Calculated properties

- OH-terminated amorphous InGaZnO4 (6.9 OH nm⁻²), reaction O-H* + AlEt3 → O-AlEt2* + C2H6 (first ligand exchange), 1.16 nm² cell: r²SCAN+rVV10 (remark: one patch of a glass that a learned potential made) newly formed Al–O bond distance in the final state 1.82 angstrom